Calculated properties

Compound & Theory & Remark & Result \\
\hline
O-O bond scission in adsorbed O$_{2}$ to give 2 O* on Ru(10$\bar{1}$5) & RPBE//rev-vdW-DF2 & it probably has a faster way to split & barrier height from the adsorbed reactant to the transition state 0.00 eV; transition-state energy relative to the gas-phase reactant -2.23 eV \\
Mo(NH$_{2}$)Cl$_{5}$* → Mo(NH)Cl$_{5}$* + H* on the Mo/N-terminated β-Mo$_{2}$N(001) surface & RPBE//rev-vdW-DF2 & - & barrier height from the adsorbed reactant to the transition state 1.66 eV \\